DFT results

Experimentally, Cr2Ta (phase not stated) has a density of 11.23 g/cm³ (X-ray density). r²SCAN predicts that Cr2Ta (I4_1/amd, no. 141) has a lattice constant a of 4.865 Å, a lattice constant c of 6.891 Å, a density of 11.61 g/cm³, a mean distance to the nearest neighbour of 2.572 Å and a mean distance from Ta to its 16 nearest neighbours of 2.886 Å.
r²SCAN gives AlGaP2 (P3m1, no. 156) a lattice constant a of 3.855 Å and a lattice constant c of 25.39 Å.